DFT results

* ZrTeSe4 [C2/m]: r2SCAN+rVV10 shifted to the HSE06 gap n(0) 3.95, optical permittivity ε$_{opt}$ 15.6, n(589 nm) 4.55, optical birefringence (λ → ∞) 1.100, birefringence value (Δn) at λ = 589 nm 1.463, direct-transition absorption onset at α = 1 × 10⁴ cm⁻¹ 1.24 eV